At the PET-OMat, on slabs that it relaxed and DFT didn't level, defect chalcopyrite CdAl2S4 (space group I-4) shows a weighted surface energy of the Wulff shape (slabs relaxed by MLIP only) of 0.51 J/m², an A<sub>hkl</sub>/A<sub>total</sub> of the dominant {hkl} form in the Wulff construction (MLIP-only slab relaxation) of 73 %, a flatness of the Wulff construction from ML-relaxed slabs without DFT relaxation of 1, an elongation of the equilibrium crystal habit, based on surface slabs optimised with a machine-learned potential alone of 1.19 and an equilibrium morphology sphericity from slabs optimized solely with a machine learning force field of 0.91. According to r2SCAN, tetragonal O4 Pa1 Sm1 (space group P4/mmm, No. 123) has a volume of 13 Å³ per atom. According to r2SCAN+rVV10, tetragonal O7 Ta2 Ti1 (space group I-4m2, No. 119) has an E<sub>form</sub> of -3.2 eV per atom. According to HSE06+D3, orthorhombic GeO<sub>2</sub> (germania) (space group Pmmn, No. 59) has a magnetization M of 0.0 Bohr magnetons per atom.